First-principles data

formula	case	functional	remark	trap energy ET − EV for the +1/0 transition, with EV of 4H-SiC [eV]
C vacancy with added 4 H near the interface of nitrided SiO2 on the polar faces of 4H-SiC	3.8 Å into the 4H-SiC from interface 1, the Si face, (0001), of 4H-SiC against nitrided SiO2	r²SCAN	one site in one model; one charge is only metastable; the same calculation in HSE06 missed its lab check	-0.56